O on F's site in AlF3 (Cmcm) (site 4c at 0 0.03 0.25) was studied in r2SCAN with HSE06 band edges, where its emission FWHM at room temperature for electron capture in charge state 0 equals 0.93 eV.

Within r2SCAN with HSE06 band edges, N replacing S (NS) in Cu₂BeSiS₄ (I4̄2m) is found to have a no. of unpaired electrons for defect charge 0 of 1 and a no. of unpaired electrons for defect charge -1 of 0.00.

Within r2SCAN+rVV10 with HSE06 band edges, Ag on the Cd site (AgCd) in AgCuCdSnSe₄ (I4̄) is found to have a no. of unpaired electrons for defect charge 0 of 1 and a no. of unpaired electrons for defect charge -1 of 0.00.

The (100) surface of HfSe2S (P21/m) (ending in Se over Hf) was studied in r2SCAN+rVV10, where its E_SS − E_V (filled surface states) equals 0.19 eV and its average surface stress (f_xx + f_yy)/2 (positive in tension) equals 0.0 N/m.